First-principles data

compound  space group  method  remark  result
tetragonal LaLuV2O8 (lanthanum lutetium vanadium oxide)  I-4m2  LDA  doubtful  hole mass (harmonic mean over directions) 1.514 m_e
tetragonal Al2NP  P-4m2  PET-OMAD-S (machine-learned potential)  -  formation energy -0.76 eV/atom